DFT results

Task: estimate the r2SCAN result for the (10-11) surface of ScRuGe (space group P-62m).
Answer: specific surface energy 2.0 J/m²

Q: What does r2SCAN give for a (111)-oriented Ba$_2$Pd$_2$Sn surface (space group Fdd2)?
A: The specific surface energy is 0.7 J/m².

Q: What does r2SCAN give for a (11$\bar{1}$)-oriented C-type GaP$_3$O$_9$ surface?
A: The specific surface energy is 1.1 J/m².

Task: estimate the r2SCAN result for the (11-20) surface of ZrFe3 (space group R-3m).
Answer: specific surface energy 2.4 J/m²

Task: estimate the r2SCAN+rVV10 result for a (010)-oriented La$_2$Te$_5$ surface (space group Cmcm).
Answer: specific surface energy 0.2 J/m²

Q: What does r2SCAN+rVV10 give for the (11-1) surface of Ag4CdGe2S7 (space group Cc)?
A: The specific surface energy is 0.4 J/m².

Q: What does r2SCAN give for a (010)-oriented orthorhombic CrVO$_4$ surface (space group Cmcm)?
A: The specific surface energy is 1.1 J/m².

Task: estimate the r2SCAN result for a (011)-oriented LaZnGe$_2$ surface (space group P2$_1$/m).
Answer: specific surface energy 0.8 J/m²

Q: What does r2SCAN give for a (100)-oriented RaW$_3$O$_{10}$ surface (space group P2$_1$/c)?
A: The specific surface energy is 0.2 J/m².

Q: What does r2SCAN give for a (111)-oriented YPd$_3$S$_4$ surface (space group Pm$\bar{3}$n)?
A: The specific surface energy is 0.8 J/m².

Q: What does r2SCAN give for a (001)-oriented Cu$_2$Te surface (space group P$\bar{3}$m1)?
A: The specific surface energy is 0.1 J/m².

Task: estimate the r2SCAN result for a (101)-oriented Ba$_8$Zr$_3$Sb$_4$O$_{24}$ surface (space group I4/mmm).
Answer: specific surface energy 1.1 J/m²

Q: What does r2SCAN+rVV10 give for the (110) facet of ordered In0.75Al0.25Bi (space group P-43m, No. 215)?
A: The specific surface energy is 0.5 J/m².

Q: What does r2SCAN give for a (010)-oriented YSn$_2$ surface (space group Cmcm)?
A: The specific surface energy is 0.9 J/m².

Q: What does r2SCAN give for a (112)-oriented Sc$_2$PdIn$_8$ surface (space group P4/mmm)?
A: The specific surface energy is 0.7 J/m².

Q: What does r2SCAN+rVV10 give for a (011)-oriented SbTeSe$_3$ surface (space group P2$_1$/m) (remark: perhaps lowered by a distortion)?
A: The specific surface energy is 0.2 J/m².

Q: What does r2SCAN give for a (100)-oriented Mg$_2$HgF$_6$ surface (space group P4$_2$/mnm)?
A: The specific surface energy is 0.6 J/m².

Task: estimate the r2SCAN result for a (101)-oriented CuAl2-type Cr$_2$B surface (spin polarization neglected).
Answer: specific surface energy 3.7 J/m²

Task: estimate the r2SCAN result for a (010)-oriented LiInSiO$_4$ surface (space group Pnma) (remark: may be polar).
Answer: specific surface energy 1.5 J/m²

Q: What does r2SCAN+rVV10 give for a (100)-oriented Li$_5$AsS$_4$Br$_2$ surface (space group Amm2)?
A: The specific surface energy is 0.3 J/m².

Task: estimate the r2SCAN result for the (012) surface of Zr3Mn4Ge4 (space group Immm).
Answer: specific surface energy 1.7 J/m²

Q: What does r2SCAN give for a (011) slab of SbO(AsO$_4$) (space group P2$_1$2$_1$2$_1$) (remark: may be polar)?
A: The specific surface energy is 1.2 J/m².

Q: What does r2SCAN give for a (310)-oriented Cd$_3$BeTe$_4$ surface (space group P$\bar{4}$3m) (remark: perhaps lowered by a distortion)?
A: The specific surface energy is 0.4 J/m².

Q: What does r2SCAN give for a (001)-oriented HoTi$_2$Ga$_4$ surface (space group I4/mmm)?
A: The specific surface energy is 1.5 J/m².

Q: What does r2SCAN give for a (201)-oriented DyRuB$_2$ surface (space group Pnma)?
A: The specific surface energy is 2.2 J/m².

Q: What does r2SCAN give for a (10$\bar{1}$1)-oriented HfPtAl surface (space group P$\bar{6}$2m)?
A: The specific surface energy is 2.0 J/m².

Q: What does r2SCAN give for the (21-1) surface of Ti4TaOs (space group C2/m)?
A: The specific surface energy is 2.4 J/m².

Q: What does r2SCAN give for a (11$\bar{2}$6)-oriented Mg$_2$ScSbO$_6$ surface (space group R3)?
A: The specific surface energy is 1.8 J/m².

Q: What does r2SCAN give for the (3-1-21) surface of Ag6BiF12 (space group R-3)?
A: The specific surface energy is 0.3 J/m².

Task: estimate the r2SCAN result for the (01-12) surface of CdSnF6 (space group R-3).
Answer: specific surface energy 0.4 J/m²

Q: What does r2SCAN give for a (02$\bar{2}$1)-oriented NaTaO$_3$ surface (space group R$\bar{3}$c)?
A: The specific surface energy is 1.3 J/m².

Q: What does r2SCAN give for a (111)-oriented MoBe surface (space group Cmcm)?
A: The specific surface energy is 3.3 J/m².